1. filled skutterudite CaOs₄Sb₁₂: GGA-PBE V/N 24.7 Å3/atom
2. Hg2Cd4Se3Te3 (P3m1): GGA-PBEsol V/N 31.4 Å3/atom
3. Cd₄SSeTe₂ (Pm), P = 1.5 GPa: GGA-PBE V/N 30.5 Å3/atom
4. KLaTi₂O₆ (Amm2), (001)-plane biaxial strain: +1%: vdW-DF-C09 V/N 12.0 Å3/atom